Computed values

With r2SCAN meta-GGA, we obtain for the orthorhombic MnZn2N3(1 0 0) surface (No. 36) (14.1 Å thick film) (remark: not the ground state) an EA of 4.36 eV.

Calculations on the orthorhombic YSO(1 1 0) surface (No. 64) (5.1 Å thick film) with SCAN+rVV10 yield an EA of 2.37 eV.

Calculations on the trigonal Cs2PbF6(11-20) surface (No. 164) (12.8 Å thick film) with r2SCAN meta-GGA yield an EA of 4.38 eV.

Calculations on the tetragonal CsCdAs(1 0 0) surface (No. 129) (11.5 Å thick film) with HISS yield an EA of 2.35 eV.